- uncovered W(100) substrate, one impact of a neutral 15 eV He atom, projectile launched perpendicular to the surface, aimed to miss top-layer tungsten by 1.18 Å and tungsten 1.5 Å deep by 1.37 Å, 0 K substrate, depths taken from the highest host atom, negative above it: r2SCAN molecular dynamics (remark: one trajectory, not a mean) kinetic energy (KE) of the substrate atoms at a simulation time of 264.1 fs 2.98 eV
- bare Pt(111), one impact of a neutral 6.8 eV Xe atom, incident at 45° from the normal, on a line that passes 0.97 Å from Pt at the top and 1.34 Å from Pt at the top, slab at 0 K, depths below the host's highest atom, negative above it: r2SCAN molecular dynamics (remark: one trajectory, not a mean) kinetic energy (KE) of the substrate atoms at a simulation time of 1.3 fs 0.00 eV, kinetic energy (KE) of the substrate atoms at a simulation time of 24 fs 0.00 eV, kinetic energy (KE) of the substrate atoms at a simulation time of 44.4 fs 0.00 eV, kinetic energy (KE) of the substrate atoms at a simulation time of 64.8 fs 0.00 eV, kinetic energy (KE) of the substrate atoms at a simulation time of 85.7 fs 0.02 eV, kinetic energy (KE) of the substrate atoms at a simulation time of 108.2 fs 0.18 eV
- Si(100)-(2×1) surface with all dimers doubly occupied by Cl (one per dimer atom), one impact of a neutral 25 eV Ar atom, incident along the normal, on a line that passes 0.51 Å from Cl 1.9 Å above the top and 0.27 Å from Si at the top, slab at 0 K, depths below the host's highest atom, negative above it: r2SCAN molecular dynamics (remark: one trajectory, not a mean) kinetic energy (KE) of the substrate atoms at a simulation time of 1.2 fs 0.00 eV, kinetic energy (KE) of the substrate atoms at a simulation time of 7.1 fs 0.00 eV, kinetic energy (KE) of the substrate atoms at a simulation time of 13.1 fs 0.02 eV, kinetic energy (KE) of the substrate atoms at a simulation time of 19.4 fs 0.68 eV, kinetic energy (KE) of the substrate atoms at a simulation time of 24.1 fs 4.37 eV, kinetic energy (KE) of the substrate atoms at a simulation time of 29.8 fs 12.82 eV